{"formula": "ZrSe2", "sg": "R-3m, no. 166", "xc": "HSE06+D3(BJ)", "computed energy gap [eV]": 0.59, "lab value": "ZrSe2 (phase not stated): band gap = 1.2 eV (single crystal, 298 K, indirect, E perpendicular to c, optical transmission)"}